{"formula": "TiN(111)–amorphous HfO₂–TiN(111) junction with O added at an areal density of 5.2 nm⁻²", "case": "model's 4 Hf atoms bonded to five O in the amorphous HfO2 in a stack", "xc": "PBEsol on r²SCAN geometries", "remark": "atoms' shifts narrowly missed their lab check; one small model of the interface; the stack has a lower, rebuilt form; the shift's zero is unsure by a few tenths of an eV; the frozen core made Hf's shifts 21% too large in test molecules", "mean initial-state ΔEB(Hf 4f) relative to the mean EB at 3–5.5 Å from the metal in amorphous HfO₂ [eV]": -0.45, "minimum initial-state Hf 4f core-level shift relative to the mean line in amorphous HfO₂ 3 to 5.5 Å from the metal [eV]": -0.93, "maximum Hf 4f initial-state CLS with respect to the average line position 3–5.5 Å from the metal in a-HfO₂ [eV]": 0.08}